Relaxed structures from a DFT study of the aqueous cleavage of the Si-O bond of Si(OH)3-OTi(OH)3 (a cluster model of a silicate of Ti) by water; 3 further explicit waters

They can include metastable forms and fragments. Learned potentials proposed many of the starting structures.

An intermediate (14 H, 11 O, 1 Si and 1 Ti atoms, singlet), relaxed in B3LYP-D4 in a continuum of water:
27
pbc="F F F"
O 2.63 -1.828 -0.636
Ti 0.657 -1.221 0.198
O 1.061 -2.451 1.528
O -0.14 -2.001 -1.24
O -0.639 -0.296 0.889
Si -1.562 1.178 1.335
O -2.51 2.592 1.722
O -0.377 2.07 0.491
O -1.309 0.843 2.969
O 1.632 0.57 -0.068
O -2.865 0.536 0.464
O -2.73 -1.276 -1.528
O 3.351 0.343 -2.14
H 2.662 -2.725 -1.004
H 0.505 -2.474 2.321
H -1.094 -1.768 -1.405
H -2.169 3.101 2.47
H -0.52 3.027 0.487
H -0.746 0.068 3.11
H 3.014 -1.227 -1.316
H 0.971 1.321 0.049
H -3.648 1.105 0.484
H 2.225 0.719 -0.844
H -2.894 -0.802 -2.357
H -2.799 -0.587 -0.816
H 4.246 0.717 -2.109
H 3.049 0.466 -3.054

An intermediate (14 H, 11 O, 1 Si and 1 Ti atoms, singlet), relaxed in B3LYP-D4 in a continuum of water:
27
pbc="F F F"
O 2.969 -0.659 0.08
Ti 1.132 -0.888 0.129
O 1.081 -2.524 1.024
O 1.242 -2.061 -1.76
O 0.567 0.289 1.285
Si -0.616 1.552 1.784
O 0.246 1.782 3.214
O -1.743 2.816 2.202
O -1.816 0.341 1.712
O -0.209 -0.638 -3.579
O -0.251 2.35 0.329
O -1.083 -1.212 -0.309
O 0.818 0.656 -1.375
H 3.381 0.129 0.467
H 0.302 -2.766 1.549
H 0.973 -2.986 -1.65
H 0.991 1.17 3.301
H -1.96 2.856 3.143
H -2.708 0.691 1.849
H 0.717 -1.707 -2.519
H 0.111 -0.463 -4.478
H -0.753 3.166 0.192
H -1.155 -0.837 -3.674
H -1.538 -0.731 0.436
H -1.367 -2.137 -0.256
H 0.346 1.399 -0.909
H 0.321 0.414 -2.186

The products' complex (14 H, 11 O, 1 Si and 1 Ti atoms, singlet), relaxed in B3LYP-D4 in a continuum of water:
27
pbc="F F F"
O -1.855 -2.587 -1.909
Ti -0.821 -1.457 -0.898
O 0.626 -2.602 -0.729
O -1.035 -1.118 0.91
O 0.086 -0.096 -1.821
Si 1.384 1.697 1.009
O 0.455 2.081 -0.292
O 1.726 3.151 1.676
O 0.542 0.783 2.074
O -2.56 -0.129 -1.075
O 2.763 0.95 0.564
O 2.793 -1.718 0.685
O -2.275 2.233 0.106
H -2.785 -2.402 -2.112
H 2.005 -2.068 0.199
H -1.915 -1.042 1.314
H 0.311 1.334 -0.935
H 2.326 3.186 2.435
H -0.027 0.064 1.701
H -2.489 0.761 -0.619
H -2.864 0.05 -1.979
H 0.968 -0.321 -2.158
H 2.787 -0.046 0.619
H 2.682 -2.025 1.598
H 0.931 -3.169 -1.456
H -1.295 2.313 0.04
H -2.461 2.176 1.056

The reactants' complex (14 H, 11 O, 1 Si and 1 Ti atoms, singlet), relaxed in B3LYP-D4 in a continuum of water:
27
pbc="F F F"
O 2.318 -0.664 -0.756
Ti 0.576 -1.354 -0.501
O 1.067 -2.988 0.244
O 0.186 -1.985 -2.193
O -0.203 0.35 -0.697
Si -0.503 1.853 -0.205
O -2.067 2.295 -0.392
O 0.363 2.969 -1.021
O -0.095 1.83 1.406
O 2.835 1.919 -1.361
O -3.328 0.104 0.744
O 0.725 -0.718 1.717
O -1.468 -1.874 0.226
H 3.07 -1.264 -0.636
H 1.051 -3.215 1.185
H 0.326 -2.919 -2.411
H -2.691 1.633 -0.015
H 1.301 2.687 -1.199
H -0.147 2.636 1.94
H 2.687 0.953 -1.167
H 3.151 1.947 -2.276
H -3.467 0.224 1.698
H -4.193 -0.174 0.4
H 1.624 -0.825 2.065
H 0.511 0.24 1.812
H -1.516 -2.508 0.957
H -2.112 -1.153 0.435
